According to LDA, Si(111) surface (H-terminated 9.4 Å slab) has a valence band maximum below the vacuum level of 4.9 eV.

According to r²SCAN, a two-dimensional structure of BiSbGa₂Te₆ (Pm) (2 layers thick) (remark: doubtful) has a valence band maximum below the vacuum level of 4.9 eV.